Computed values

rock-salt MgO, Ti-on-Mg substitution complexed with a Li-on-Mg substitution, charge 0, spin 1/2, about Cs symmetry, nucleus: Ti with 6 O at 1.97 to 2.13 Å, part of the defect and with the most spin by PBEsol on HSE06 geometries (remark: transition-metal guests' couplings missed their lab check; the orbital term is left out, and may be large) -> axial ⁴⁷Ti hyperfine coupling b (A∥ = a + 2b) 16.1 MHz